Simulation summary

Task: estimate the revPBE result for SnTiC$_2$ (space group R-3m, no. 166) ((0001) in-plane biaxial strain of -1.2%).
Answer: density of states within about 0.2 eV of the Fermi energy 0.230 states/eV per atom, ⟨v$_F$⟩ 5.069 10⁵ m/s, strain energy 4.924 meV atom⁻¹ and average in-plane normal stress (+ tensile, − compressive) -5.432 GPa